Computed values

With HSE06 hybrid DFT, we obtain for monoclinic Tl2PdHgCl6 (space group C2/m) a calculated minimum vertical band gap of 2.950 eV.